First-principles data

At the r2SCAN level, SrNiPdGe2 in I-4m2, no. 119 shows a mean Bader charge (Sr) of 1.40 e, a mean Bader charge (Ni) of -0.22 e, a mean Bader charge (Pd) of -0.66 e and a mean Bader charge (Ge) of -0.27 e.
At the HSE06 level, α-lithium iodate shows a theoretical least direct gap of 5.33 eV, a theoretical band gap with spin-orbit coupling of 5.19 eV and a theoretical least direct gap with spin-orbit coupling of 5.21 eV. Measurements on LiIO3 (P63) find a band gap of 4.37 eV (298 K).
According to r2SCAN, Li5AmO5 in C2/m, no. 12 has a mean Bader charge (Li) of 0.90 e, a mean Bader charge (Am) of 2.37 e and a mean Bader charge (O) of -1.37 e.
According to r2SCAN+rVV10, BaLaNiTe3 in Cmcm, no. 63 has a quadrupole coupling size (La) of 15.0 MHz, a highest NQR line (La) of 3.17 MHz, a field gradient Vzz (Ni) of -18.6 ×10²¹ V/m², a field gradient's asymmetry (Ni) of 0.38, a quadrupole coupling size (Ni) of 72.8 MHz and a highest NQR line (Ni) of 37.3 MHz.
At the r2SCAN level, Ag2Al2GeS6 in C2/m, no. 12 shows an energy above hull of 98 meV/atom, a cohesive energy of 3.81 eV/atom and a density of 3.98 g/cm³.
At the r2SCAN level, Ta2VRh in Ama2 shows an elastic constant (C44) of 160 GPa, an elastic constant (C55) of 86.2 GPa and an elastic constant (C66) of 87.9 GPa.
According to r2SCAN, Na2CdGeF8 in Cmmm, no. 65 has a distance to the next valence band of 0.34 eV.
At the r2SCAN level, Y3Se2S in Immm shows a resistivity times mean free path along worst axis of 26.9 ×10⁻¹⁶ Ω m².
At the r2SCAN+U shifted to the HSE06 gap level, Ba2Cr2Ti4O13 in C2/m, no. 12 shows a refractive index at 589 nm (at 3° from b) of 2.14, a refractive index at 589 nm (at 3° from a) of 2.14 and a refractive index at 589 nm (perpendicular to the ab plane) of 2.27.
According to r2SCAN+rVV10 shifted to the HSE06 gap, C12H16Cl4N2O6Pt in P-1, no. 2 has a refractive index at long wavelengths of 1.80, an electronic permittivity of 3.25, a refractive index at 589 nm of 1.87, a birefringence at long wavelengths of 0.284, a birefringence at 589 nm of 0.317 and an onset of direct absorption at 1 per μm of 2.75 eV.
According to r2SCAN+rVV10, Ba2SnP2 in P2_1/c, no. 14 has a bulk over shear modulus of 1.74, a longitudinal sound speed of 3.78 km/s, a transverse sound speed of 2.16 km/s, a mean sound speed of 2.40 km/s, a Debye temperature of 226 K and a minimum lattice thermal conductivity of 0.45 W/(m K).
At the r2SCAN level, KLi4Ag3F12 in Im-3, no. 204 shows an electrons per atom (filled shells, K 3p) of 6.0, a band centre from the Fermi level (filled shells, K 3p) of -10.63 eV, an electrons per atom (filled shells, Ag 4d) of 9.0, a band centre from the Fermi level (filled shells, Ag 4d) of -3.18 eV, an electrons per atom (filled shells, F 2p) of 5.6 and a band centre from the Fermi level (filled shells, F 2p) of -3.32 eV.
According to r2SCAN+rVV10, CsCu2AuS2 in C2/m, no. 12 has a mean electron effective mass of 0.41 electron masses.
According to r2SCAN shifted to the HSE06 gap, In4SnS8 in R3m has a refractive index at 589 nm (across c) of 2.74 and a refractive index at 589 nm (along c) of 2.77.
According to GW (G0W0 from r2SCAN), SrBe2N2 in I4/mcm, no. 140 has a theoretical band gap of 3.58 eV.
According to r2SCAN, Fe2RhCu in I4/mmm, no. 139 has an interband ε2 (0.5 eV) of 36, an interband ε2 (0.75 eV) of 26, an interband ε2 (1 eV) of 23, an interband ε2 (1.25 eV) of 28, an interband ε2 (1.5 eV) of 32 and an interband ε2 (2 eV) of 22.